Simulation summary

Within HSE06-D3(BJ)//r2SCAN+rVV10, the reaction O-H* + HfI4 → O-HfI3* + HI at a full inhibitor layer of trimethoxy(propyl)silane (bound by Si(nPr)(OMe)3 + H* → SiC5H13O2* + CH4O; 2.8 per nm²) on amorphous SiO2 surface with an OH density of 4.1 nm⁻² (supercell area of 1.45 nm²) (remark: not checked against measurements; one patch of a glass that a learned potential made; the slab has a lower form) is found to have a transition-state energy (relative to the separated reactants) of 1.09 eV, an activation barrier (from the adsorbed state) of 1.77 eV, a shift of the transition-state energy by the inhibitor (inhibited less uninhibited surface, each at its best site) of 2.03 eV, a reaction energy (from the separated reactants to the adsorbed products) of 1.08 eV and a reaction energy (from the separated reactants to the separated products) of 0.59 eV.